{"formula": "Te2Se", "case": "neutral Te vacancy (6-fold site) in a sheet, 48-atom cell, Se-rich", "xc": "HSE", "remark": "doubtful: the cells may differ in a second way, such as a distortion that only some of them made, so their differences needn't come from the stated change", "formation energy [eV]": 0.30}
{"formula": "orthorhombic lead oxide (Pb3O4)", "sg": "Pbam", "case": "phosphorus dopant on a lead site (site 1 of 2), substituted fraction x = 1/12", "xc": "r²SCAN", "lattice constant b [Å]": 9.731, "lattice constant c [Å]": 3.391, "mean distance from the doped site to its 6 nearest neighbours [Å]": 1.757, "change in volume per atom [%]": -4.503}
{"formula": "rhombohedral strontium bismuth oxide (SrBiO3)", "sg": "R3", "case": "nitrogen dopant on an oxygen site (site 1 of 2), x_N = 4.17%", "xc": "optPBE-vdW", "net spin moment of the cell [μB]": 0.999, "largest spin moment on one atom [μB]": 0.271}
{"formula": "orthorhombic Mg4La2AuAg intermetallic", "sg": "Amm2", "case": "aluminum dopant on a magnesium site (next to 2 Ag, 1 Au, 5 La and 4 Mg), substituted fraction x = 1/16", "xc": "GGA-PBEsol", "density of states within about 0.4 eV of the Fermi level [states/eV per atom]": 0.636}
{"formula": "rhombohedral Mg3Ga intermetallic", "sg": "R-3m", "case": "germanium dopant on a gallium site (site 1 of 2), substituted fraction x = 1/8", "xc": "r²SCAN", "density of states within about 0.4 eV of the Fermi level [states/eV per atom]": 0.352}
{"formula": "Au3InSbBi", "sg": "P21/m", "case": "(100) surface, 14.8 Å film", "xc": "rev-vdW-DF2", "density of states within about 0.2 eV of the Fermi level [states/eV per atom]": 0.401}
{"formula": "quaternary Heusler CoMnRhSn", "xc": "HSE", "calculated band gap [eV]": 0.00}
{"formula": "Ca2CrN3", "sg": "P-1", "case": "(100) surface, 4.7 Å film", "xc": "HSE", "mean distance to the nearest neighbour [Å]": 1.912, "distance between the film's outermost nuclei [Å]": 4.064, "shortest distance between two atoms [Å]": 1.647}
{"formula": "monoclinic Ta3NbV intermetallic", "sg": "C2/m", "case": "(1 0 0)-oriented surface, 19.8 Å slab", "xc": "r²SCAN+SOC", "density of states within about 0.2 eV of the Fermi level [states/eV per atom]": 1.400}
{"formula": "tetragonal magnesium cadmium zinc sulfide (MgCdZn6S8)", "sg": "P-42m", "case": "indium dopant on a zinc site (site 1 of 3), substituted fraction x = 1/12", "xc": "GGA-PBEsol", "substitution energy [eV]": 1.62}
{"formula": "tetragonal Sr2PtZn3Ga4 intermetallic", "sg": "P-4m2", "xc": "optB88-vdW", "density of states within about 0.4 eV of the Fermi level [states/eV per atom]": 0.444}
{"formula": "Ga5AlN6", "sg": "Pm", "case": "neutral N vacancy (site 6 of 6), 24-atom cell, from the pure elements", "xc": "SOGGA", "formation energy [eV]": 3.51}
{"formula": "MgInSnBi", "sg": "P4mm", "case": "(110) surface, 9.7 Å film", "xc": "GGA-PBEsol", "surface energy [J/m2]": 0.44}
{"formula": "trigonal molybdenum vanadium tin sulfide (Mo2VSnS8)", "sg": "P3m1", "case": "neutral vacant molybdenum site (site 2 of 2), supercell of 36 atoms", "xc": "r²SCAN+rVV10", "mean outward shift of the defect site's first shell of neighbours [Å]": 0.061, "largest shift of a host atom [Å]": 0.332}
{"formula": "D022 VPd3", "sg": "I4/mmm", "case": "Mo substituting for V, 1 in 8", "xc": "r²SCAN+D3(BJ)-ATM", "remark": "doubtful", "net spin moment of the cell [μB]": 9.367}
{"formula": "hexagonal C8Ga3Hf12Si", "sg": "P-62m", "case": "well-separated dopants", "xc": "r²SCAN", "shortest distance between the two Si atoms [Å]": 6.717}